Computed values

tetragonal Al5NiRu5Nb (I-4m2), neutral vacant aluminum site (Va_Al) (site 1 of 3), 24-atom cell
functional: r2SCAN meta-GGA
N(E) within ~0.4 eV of E_F: 0.619 states/eV per atom

SrCa2Zn9 (C2/m), Hg substituting for Zn (site 3 of 3), 1 in 27
functional: r2SCAN+SOC
N(E) within ~0.4 eV of E_F: 0.391 states/eV per atom

hexagonal Zr6HfSc (P-6m2)
functional: HSE06 hybrid DFT
N(E) within ~0.4 eV of E_F: 0.583 states/eV per atom

Al4Co (C2/m)
functional: vdW-DF2
N(E) within ~0.4 eV of E_F: 0.337 states/eV per atom

Cs2RuCl4Br2 (I4/mmm)
functional: DFT (PBEsol)
N(E) within ~0.4 eV of E_F: 0.459 states/eV per atom
spin polarisation in the vicinity of the Fermi level: -89.92 %
modulus of rigidity (Hill average): 6.21 GPa
isotropic Young's modulus in the Voigt–Reuss–Hill (VRH) scheme: 15.86 GPa
C11: 22.69 GPa
C12: 6.11 GPa

rhombohedral AlZn3Y4 (R-3m)
functional: DFT-LDA
N(E) within ~0.4 eV of E_F: 0.835 states/eV per atom

monoclinic Cu8AgNiPt2 (P2/m), neutral vacant copper site (Va_Cu) (site 3 of 5), 24-atom cell
functional: DFT (PBEsol)
N(E) within ~0.4 eV of E_F: 0.639 states/eV per atom

tetragonal RhMnHf2 (P4/mmm), copper dopant on a manganese site (Cu_Mn), 1 in 8
functional: HSE06 hybrid DFT
N(E) within ~0.4 eV of E_F: 0.277 states/eV per atom

tetragonal Pt9ZrMg2 (P4/mmm)
functional: HSE06 hybrid DFT
N(E) within ~0.4 eV of E_F: 0.548 states/eV per atom

hexagonal Ti2GeN (P63/mmc), bismuth dopant on a titanium site (Bi_Ti), 25% Bi
functional: r2SCAN meta-GGA
N(E) within ~0.4 eV of E_F: 0.476 states/eV per atom

hexagonal GaCuTi4N2 (P-6m2), neutral copper interstitial (Cu_i), 32-atom cell
functional: DFT-LDA
N(E) within ~0.4 eV of E_F: 0.594 states/eV per atom

monoclinic Rh2YLaGe4 (C2/m), neutral germanium interstitial (Ge_i), 32-atom cell
functional: HISS
N(E) within ~0.4 eV of E_F: 0.239 states/eV per atom

tetragonal Ga4AgIr3La2 (P-4m2)
functional: optB88-vdW
N(E) within ~0.4 eV of E_F: 0.702 states/eV per atom

Sr3Cu9Al2 (C2/m), Fe substituting for Cu (4-fold site), 1 in 18
functional: r2SCAN+rVV10
N(E) within ~0.4 eV of E_F: 0.427 states/eV per atom
spin polarisation in the vicinity of the Fermi level: -4.06 %
maximum site-projected spin moment: 2.919 μ_B

triclinic Ti4HfN (P-1), vanadium dopant on a titanium site (14-fold site), 1 in 24
functional: DFT (PBEsol)
N(E) within ~0.4 eV of E_F: 0.950 states/eV per atom

Rh3Al (P4/mbm), Co substituting for Rh (12-fold site), 1 in 24
functional: AM05
N(E) within ~0.4 eV of E_F: 0.926 states/eV per atom
spin polarisation in the vicinity of the Fermi level: -5.39 %
total spin moment m_s of the cell: 1.234 μ_B
maximum site-projected spin moment: 1.233 μ_B

NbPt9Ga2 (P4/mmm), Ge substituting for Ga, 1 in 4
functional: r2SCAN+SOC
N(E) within ~0.4 eV of E_F: 0.382 states/eV per atom

hcp Al (P63/mmc), substitutional tin dopant (Sn_Al), 1 in 48
functional: HSE06 hybrid DFT
N(E) within ~0.4 eV of E_F: 0.400 states/eV per atom

tetragonal W2B (I4/mcm), iron dopant on a tungsten site (Fe_W), 6.25% Fe
functional: DFT-LDA
N(E) within ~0.4 eV of E_F: 0.564 states/eV per atom
spin polarisation in the vicinity of the Fermi level: -5.63 %
total spin moment m_s of the cell: 0.787 μ_B
maximum site-projected spin moment: 0.830 μ_B

Ta3NbIr2Al6 (P3m1)
functional: r2SCAN meta-GGA
N(E) within ~0.4 eV of E_F: 0.500 states/eV per atom
formation energy referenced to the P63/mmc phases of Ta2IrAl3 and Nb2IrAl3: 0.617 meV atom⁻¹

orthorhombic Al4Zn3La2Mg (C222), gallium dopant on an aluminum site (Ga_Al) (site 1 of 3), 1 in 12
functional: r2SCAN+SOC
N(E) within ~0.4 eV of E_F: 0.312 states/eV per atom

trigonal Pt2Sn2TaSe10 (P-3m1)
functional: rVV10
N(E) within ~0.4 eV of E_F: 0.296 states/eV per atom

rhombohedral Al2Ta2Ti3C3 (R3m), neutral vacant carbon site (Va_C) (site 3 of 3), 40-atom cell
functional: DFT (PBEsol)
N(E) within ~0.4 eV of E_F: 0.434 states/eV per atom

cubic Mn4VHf (F-43m), neutral vacant hafnium site (Va_Hf), 24-atom cell
functional: DFT (PBEsol)
N(E) within ~0.4 eV of E_F: 1.358 states/eV per atom
total spin moment m_s of the cell: 0.000 μ_B
maximum site-projected spin moment: 0.000 μ_B

orthorhombic GaCuZr (Pnma), manganese dopant on a copper site (Mn_Cu), 1 in 8
functional: r2SCAN meta-GGA
N(E) within ~0.4 eV of E_F: 0.585 states/eV per atom
spin polarisation in the vicinity of the Fermi level: 8.67 %
maximum site-projected spin moment: 3.473 μ_B

orthorhombic PdLa3 (Cmcm), neutral palladium-on-lanthanum antisite defect (Pd_La) (15-fold site), 24-atom cell
functional: HSE06 hybrid DFT
N(E) within ~0.4 eV of E_F: 1.055 states/eV per atom

trigonal SnPbS2 (P3m1), neutral interstitial hydrogen atom (H_i), 36-atom cell
functional: r2SCAN-L
N(E) within ~0.4 eV of E_F: 0.185 states/eV per atom

orthorhombic Mo13Nb3 (Amm2), manganese dopant on a molybdenum site (Mn_Mo) (site 6 of 7), 1 in 26
functional: DFT (PBEsol)
N(E) within ~0.4 eV of E_F: 0.610 states/eV per atom

trigonal PtZrS3Te (P3m1), neutral vacant tellurium site (Va_Te), 24-atom cell
functional: rVV10
N(E) within ~0.4 eV of E_F: 0.386 states/eV per atom

Sc2Cu2Zn3 (C2/m), Cd substituting for Zn (12-fold site), 1 in 12
functional: r2SCAN meta-GGA
N(E) within ~0.4 eV of E_F: 0.561 states/eV per atom

orthorhombic Zn2AgMg5 (Fmmm), copper dopant on a zinc site (Cu_Zn), 1 in 8
functional: HSEsol
N(E) within ~0.4 eV of E_F: 0.266 states/eV per atom

tetragonal CuAg5 (P4/mmm), neutral silver interstitial (Ag_i), 24-atom cell
functional: HSEsol
N(E) within ~0.4 eV of E_F: 0.219 states/eV per atom